Computed values

Calculations on Ca4AsCl5 in R-3m with r2SCAN yield a magnetization M of 0.00 Bohr magnetons per atom. With PBEsol, we obtain for AuGaTa₆ in #200 a magnetization M of 0.00 Bohr magnetons per atom. Calculations on S₂SbTl in #166 with PBE yield a magnetization M of 0.00 Bohr magnetons per atom. Calculations on AuLaOTe in #129 with r2SCAN yield a magnetization M of 0.00 Bohr magnetons per atom. Calculations on Cl₂Mg in #62 with r2SCAN+rVV10 yield a magnetization M of 0.00 Bohr magnetons per atom. Calculations on F₆MgMn₂ in #146 with PBE+U yield a magnetization M of 0.00 Bohr magnetons per atom. With HSE06, we obtain for LiSrBi in F-43m a magnetization M of 0.00 Bohr magnetons per atom. Calculations on BrIPb in #11 with rev-vdW-DF2 yield a magnetization M of 0.00 Bohr magnetons per atom.